Calculations on YIr3Al2 [P6/mmm] with HSE06 hybrid DFT yield a bulk modulus of 191 GPa. Calculations on Fe$_3$Pt [P6$_3$/mmc, #194] with DFT (PBEsol) yield a bulk modulus of 182 GPa. With DFT (PBEsol), we obtain for MgCuP [P63mc] a bulk modulus of 97 GPa. Calculations on Mg$_2$CdHgZn$_2$Te$_6$ [C2, #5] with PET-OMat-S (machine-learned potential) yield a bulk modulus of 37 GPa. With PET-OMat-S (machine-learned potential), we obtain for ZrRhPdAl [I$\bar{4}$m2, #119] a bulk modulus of 158 GPa. With DFT (PBEsol), we obtain for NaSr3Sb2H [Immm] a bulk modulus of 35 GPa. Calculations on MgPbSSe [P2/m, #10] with DFT (PBEsol) yield a bulk modulus of 63 GPa. With DFT (PBEsol), we obtain for LaRu$_2$GeP [I4mm, #107] a bulk modulus of 139 GPa. With MACE-MPA-0 (machine-learned potential), we obtain for Fe$_4$IrAl$_5$ [P4/mmm, #123] a bulk modulus of 153 GPa. With EAM (force field), we obtain for Fe$_2$PdNi$_2$ [P4/mbm, #127] a bulk modulus of 156 GPa. With PET-OMat-S (machine-learned potential), we obtain for Co3PtAl4 [R3] a bulk modulus of 162 GPa. Calculations on Ti$_3$Mo$_2$Ni [P4/mmm, #123] with DFT (PBEsol) yield a bulk modulus of 180 GPa.